Calculated properties

At the r2SCAN level, the 13 O atoms (those within 4 Å of the defect) at an O vacancy (charge +2; the missing O was bonded to 4 In; nearest metals In at 2.3 Å, In at 2.7 Å, In at 2.7 Å, In at 2.9 Å and In at 3.5 Å) in amorphous indium zinc oxide with an atomic In:Zn ratio of 5:1 (remark: not checked against measurements; a learned potential made the glass; includes a lasting rearrangement of the glass; without the cell's charged background, about 0.2 eV higher per unit of positive charge) shows an initial-state ⟨EB(defect) − EB(no defect)⟩ for the O 1s level of the same atoms of 0.00 eV.
According to r2SCAN, the 14 O atoms (those within 4 Å of the defect) at an O vacancy (charge +2; the missing O was bonded to 3 In; nearest metals In at 2.7 Å, In at 2.7 Å, Ga at 2.8 Å, In at 2.9 Å and In at 3.2 Å) in amorphous In-Ga oxide (In:Ga = 1:1) (remark: not checked against measurements; a learned potential made the glass; without the cell's charged background, about 0.2 eV higher per unit of positive charge) has an initial-state ⟨EB(defect) − EB(no defect)⟩ for the O 1s level of the same atoms of 0.18 eV.